Q: What does PBEsol give for NaGe2 [P-3m1] (on the lattice of SrGe2) (remark: without LO-TO splitting)?
A: The highest phonon wavenumber at q = 0 (without LO–TO splitting) is 243 1/cm.

Q: What does r2SCAN give for FeZn [Pm-3m, no. 221] (remark: doubtful; without LO-TO splitting)?
A: The highest phonon wavenumber at q = 0 (without LO–TO splitting) is 249 1/cm.